gaseous Fe(CO)5, name: pentacarbonyliron
functional: B2GP-PLYP-D3(BJ)//ωB97X-D3(BJ)
remark: not checked against measurements; spin-contaminated
anion VDE (anion is a weakly bound complex of fragments): 2.54 eV

gaseous ZrCl4(NCMe), name: (acetonitrile)tetrachlorozirconium
functional: r²SCAN-D4//ωB97X-D3(BJ)
remark: not checked against measurements
vertical photodetachment energy of the anion in its rearranged form: 3.33 eV

gaseous Ni(CO)3(PMe3), name: tricarbonyl(trimethylphosphine)nickel
functional: ωB97M-V//ωB97X-D3(BJ)
remark: not checked against measurements; the ion is at best metastable
anion VDE (anion is a weakly bound complex of fragments): 1.22 eV

gaseous Ni(CO)3(CNMe), name: tricarbonyl(methyl isocyanide)nickel
functional: B2GP-PLYP-D3(BJ)//ωB97X-D3(BJ)
remark: not checked against measurements; spin-contaminated
anion VDE (anion is a weakly bound complex of fragments): 1.37 eV

gaseous MoCl2(NCMe)2, name: bis(acetonitrile)dichloromolybdenum
functional: PBE0-D3(BJ)//ωB97X-D3(BJ)
remark: not checked against measurements
vertical photodetachment energy of the anion in its rearranged form: 3.03 eV

gaseous Co(CO)(NO)(thf), name: carbonyl(nitrosyl)(tetrahydrofuran)cobalt
functional: B2GP-PLYP-D3(BJ)//ωB97X-D3(BJ)
remark: not checked against measurements; an electronic state is unsure; not a one-electron transition, so may not be a spectrum's first strong band
anion VDE (anion is a weakly bound complex of fragments): 2.13 eV